Calculated properties

[mBEEF] Be2Ge2P3Bi (C2): average volume per atom = 19.4 Å³ per atom
[PET-OMat-S (machine-learned potential)] FeAl2Si (P63/mmc): formation enthalpy = -0.37 eV/atom
[MGGAC] Ga₄BAs₅ (I-4m2): CBM effective mass = 0.25 m0
[r2SCAN meta-GGA] CsH₂I (Pmmn), +2.4% biaxial strain in the (001) plane, other dimensions held: average nearest-neighbor distance ⟨dNN⟩ = 1.993 Å, shortest Cs–neighbor distance in the first coordination shell = 3.332 Å, distance from cesium to the furthest atom in its first coordination sphere = 4.230 Å
[DD-RSH-CAM] SnSi₄O₉ (C2): theoretical lowest direct bandgap = 5.986 eV
[r²SCAN+rVV10] InTlNa₂Cl₄ (P2/m), on the lattice of Na2TlInBr4: theoretical band gap = 3.16 eV
[r²SCAN50] ordered Mg₀.₅Cd₀.₅Se (I-42d): theoretical lowest direct bandgap = 4.900 eV
[HSE06 hybrid DFT] ordered Hf₀.₇₅Ti₀.₂₅Se₂ (C2/m): theoretical lowest direct bandgap = 0.348 eV
[WC] Ag2ZnSnS4 (I-42m), +1.5% biaxial strain in the (001) plane: average volume per atom = 22.9 Å³ per atom
[HSE12] Al₂Cu₂ScCa (P-3m1): average volume per atom = 19.6 Å³ per atom
[MACE-MPA-0 (machine-learned potential)] Al₆CuSi₂ (P-62m): formation enthalpy = 0.01 eV/atom
[MACE-MPA-0+D3(BJ) (machine-learned potential)] ordered InBr₂I₀.₅Cl₀.₅ (Cm): formation enthalpy = -1.13 eV/atom
[DFT (PBEsol)] CaAg3Al2 (Cmmm): DOS near EF (about ±0.2 eV) = 0.348 states/eV per atom, polycrystalline shear modulus in the Voigt-Reuss-Hill approximation = 42.41 GPa, Hill Young's modulus EH = 108.8 GPa, direction-averaged ωp = 5.444 eV, ρ0λ averaged over transport directions = 14.14 10⁻¹⁶ Ω m², polycrystalline Poisson's ratio ν (Hill average) = 0.283
[DFT (PBEsol)] SnZnSSe (P2/m): average volume per atom = 20.9 Å³ per atom
[DFT (PBEsol)] MoNbHf₄C₆ (C2/m): bulk modulus B = 279 GPa
[rVV10] AlMoB₄ (P6/mmm) (remark: doubtful: it includes the strain energy of another functional's geometry): formation enthalpy = -0.11 eV/atom